DFT results

IrCo (space group Pmmn, #59) | r²SCAN with spin–orbit coupling | local orbital moment on Ir for spin quantisation along the c axis: 0.008 μ_B | Co orbital magnetic moment (spin quantization axis along b): 0.095 μ_B | Ir orbital magnetic moment (spin quantization axis along b): 0.045 μ_B
Ru2MnNb (space group Fm-3m, #225) | r²SCAN with spin–orbit coupling | orbital magnetic moment of manganese with spins along [1 1 −1]: 0.020 μ_B | orbital magnetic moment of ruthenium with spins along [1 1 −1]: 0.014 μ_B | orbital magnetic moment of manganese with spins along [1 −1 0]: 0.023 μ_B | orbital magnetic moment of ruthenium with spins along [1 −1 0]: 0.006 μ_B
Co9Nb2Zr (space group R-3m, #166) | r²SCAN with spin–orbit coupling | local orbital moment on Zr for spin quantisation along the c axis: -0.028 μ_B | local orbital moment on Nb for spin quantisation along the c axis: 0.009 μ_B | Zr orbital moment for magnetization along the a axis: -0.030 μ_B | Nb orbital moment for magnetization along the a axis: 0.008 μ_B
Sn3Pt12Cr (space group P4/mmm, #123) | r²SCAN with spin–orbit coupling | local orbital moment on Cr for spin quantisation along the c axis: 0.136 μ_B | orbital magnetic moment of chromium with spins along [110]: 0.122 μ_B
Ru2Cr (space group C2/m, #12) | r²SCAN with spin–orbit coupling | Cr orbital moment for magnetization along [0.14 1 0.57]: 0.004 μ_B | Cr orbital moment for magnetization along [−0.21 1 −0.30]: 0.000 μ_B
FeLi4GeO6 (space group C2, #5) | r²SCAN with spin–orbit coupling | orbital magnetic moment of iron with spins along [101]: 0.007 μ_B | Fe orbital magnetic moment (spin quantization axis along b): 0.006 μ_B
MnLaC2 (space group Amm2, #38) | r²SCAN with spin–orbit coupling | local orbital moment on La for spin quantisation along the c axis: -0.010 μ_B | local orbital moment on Mn for spin quantisation along the c axis: 0.011 μ_B | La orbital magnetic moment (spin quantization axis along b): -0.004 μ_B | Mn orbital magnetic moment (spin quantization axis along b): 0.006 μ_B
Mn3Ge (space group Pm-3n, #223) | r²SCAN with spin–orbit coupling | orbital magnetic moment of manganese with spins along [111]: 0.011 μ_B | orbital magnetic moment of manganese with spins along [2 −1 −1]: 0.009 μ_B
MnLuFrSe3 (space group Cmcm, #63) | r²SCAN with spin–orbit coupling | Mn orbital moment for magnetization along [0.05 1 0]: 0.022 μ_B | orbital magnetic moment of manganese with spins along [1 0 0]: 0.020 μ_B
Rh2FeCr (space group Pmmm, #47) | r²SCAN with spin–orbit coupling | Fe orbital moment for magnetization along the a axis: 0.054 μ_B | local orbital moment on Cr for spin quantisation along the c axis: 0.019 μ_B | local orbital moment on Fe for spin quantisation along the c axis: 0.053 μ_B
GaCr4V (space group C2/m, #12) | r²SCAN with spin–orbit coupling | V orbital moment for magnetization along [−0.01 0 1]: -0.018 μ_B
IrCo5Fe2 (space group I4/mmm, #139) | r²SCAN with spin–orbit coupling | local orbital moment on Fe for spin quantisation along the c axis: 0.046 μ_B | local orbital moment on Ir for spin quantisation along the c axis: 0.172 μ_B | Fe orbital moment for magnetization along the a axis: 0.052 μ_B | Ir orbital moment for magnetization along the a axis: 0.164 μ_B
VSnTlBr6 (space group P312, #149) | r²SCAN with spin–orbit coupling | local orbital moment on Br for spin quantisation along the c axis: 0.007 μ_B | orbital magnetic moment of bromine with spins along [1 −1 0]: 0.006 μ_B
Pt2RhNi9 (space group P4/mmm, #123) | r²SCAN with spin–orbit coupling | local orbital moment on Rh for spin quantisation along the c axis: 0.069 μ_B | local orbital moment on Pt for spin quantisation along the c axis: 0.117 μ_B | Rh orbital moment for magnetization along the a axis: 0.074 μ_B | Pt orbital moment for magnetization along the a axis: 0.115 μ_B
GaFeMnCr (space group I-4m2, #119) | r²SCAN with spin–orbit coupling | local orbital moment on Cr for spin quantisation along the c axis: -0.013 μ_B | local orbital moment on Mn for spin quantisation along the c axis: 0.016 μ_B | local orbital moment on Ga for spin quantisation along the c axis: 0.003 μ_B | Cr orbital moment for magnetization along the a axis: -0.017 μ_B | Mn orbital moment for magnetization along the a axis: 0.013 μ_B
IrMn3Zr2 (space group R-3m, #166) | r²SCAN with spin–orbit coupling | Zr orbital moment for magnetization along [1 −1 0.26]: -0.016 μ_B | Mn orbital moment for magnetization along [1 −1 0.26]: 0.024 μ_B | Ir orbital moment for magnetization along [1 −1 0.26]: 0.008 μ_B | orbital magnetic moment of zirconium with spins along [110]: -0.014 μ_B | orbital magnetic moment of manganese with spins along [110]: 0.022 μ_B | orbital magnetic moment of iridium with spins along [110]: 0.005 μ_B
PtNi3Cr (space group C2/m, #12) | r²SCAN with spin–orbit coupling | Cr orbital moment for magnetization along [−0.07 0 1]: 0.043 μ_B | Pt orbital moment for magnetization along [−0.07 0 1]: 0.032 μ_B | Cr orbital magnetic moment (spin quantization axis along b): 0.014 μ_B | Pt orbital magnetic moment (spin quantization axis along b): 0.046 μ_B
Cu2Ni5Co2 (space group C2/m, #12) | r²SCAN with spin–orbit coupling | Co orbital moment for magnetization along [1 0 −0.03]: 0.085 μ_B
Ga8Fe4Sc (space group I4/mmm, #139) | r²SCAN with spin–orbit coupling | local orbital moment on Sc for spin quantisation along the c axis: -0.014 μ_B | Sc orbital moment for magnetization along the a axis: -0.011 μ_B | Fe orbital moment for magnetization along the a axis: 0.052 μ_B
Fe(SeO3)F (space group P21/c) | r²SCAN with spin–orbit coupling | local orbital moment on Fe for spin quantisation along the c axis: 0.016 μ_B | Fe orbital moment for magnetization along [1 0 0.11]: 0.016 μ_B
CoMn2 (space group I4/mmm, #139) | r²SCAN with spin–orbit coupling | local orbital moment on Mn for spin quantisation along the c axis: 0.011 μ_B | Mn orbital moment for magnetization along the a axis: 0.009 μ_B | Co orbital moment for magnetization along the a axis: 0.055 μ_B
Zn4RuNi5 (space group P4/mmm, #123) | r²SCAN with spin–orbit coupling | local orbital moment on Ru for spin quantisation along the c axis: 0.016 μ_B | Ru orbital moment for magnetization along the a axis: 0.012 μ_B
Mn2NiN2 (space group I4/mmm, #139) | r²SCAN with spin–orbit coupling | local orbital moment on Mn for spin quantisation along the c axis: -0.008 μ_B | orbital magnetic moment of manganese with spins along [110]: -0.002 μ_B
Pd4MnNb (space group C2/m, #12) | r²SCAN with spin–orbit coupling | Mn orbital moment for magnetization along [1 −0.04 0.34]: 0.020 μ_B | Mn orbital moment for magnetization along [−0.04 1 −0.35]: 0.012 μ_B
CoNb (space group Pnma, #62) | r²SCAN with spin–orbit coupling | Nb orbital magnetic moment (spin quantization axis along b): 0.009 μ_B
Ta2MnAl3 (space group R-3m) | r²SCAN with spin–orbit coupling | Mn orbital moment for magnetization along [−0.02 0.02 1]: 0.050 μ_B | Mn orbital moment for magnetization along [1 −1 0.01]: 0.062 μ_B
MnRhPdPt (space group Pmmm) | r²SCAN with spin–orbit coupling | local orbital moment on Mn for spin quantisation along the c axis: 0.025 μ_B | Mn orbital moment for magnetization along the a axis: 0.031 μ_B
Pt2Pd3Fe4 (space group C2/m, #12) | r²SCAN with spin–orbit coupling | Pt orbital moment for magnetization along [1 0 −0.29]: 0.110 μ_B
TiZr4HfSc2 (space group P4/mmm, #123) | r²SCAN with spin–orbit coupling | Ti orbital magnetic moment (spin quantization axis along b): -0.022 μ_B | Zr orbital moment for magnetization along the a axis: -0.021 μ_B | Ti orbital moment for magnetization along the a axis: -0.025 μ_B
RhFeSc2 (space group P4/mmm, #123) | r²SCAN with spin–orbit coupling | local orbital moment on Fe for spin quantisation along the c axis: 0.065 μ_B | Fe orbital moment for magnetization along the a axis: 0.062 μ_B
NiRu2Ir9 (space group P4/mmm) | r²SCAN with spin–orbit coupling | local orbital moment on Ni for spin quantisation along the c axis: 0.019 μ_B | local orbital moment on Ru for spin quantisation along the c axis: -0.002 μ_B | Ni orbital moment for magnetization along the a axis: 0.013 μ_B | Ru orbital moment for magnetization along the a axis: 0.001 μ_B
CuPd2Ni8 (space group P-1, #2) | r²SCAN with spin–orbit coupling | Pd orbital moment for magnetization along [0.77 0.75 1]: 0.021 μ_B | Pd orbital moment for magnetization along [1 0.61 −0.56]: 0.021 μ_B